Simulation summary

| compound | space group | system | method | volume [Å³/atom] |
|---|---|---|---|---|
| Cd3F2Br4 | I4/mmm, #139 | at 3 GPa | DFT-PBE | 29 |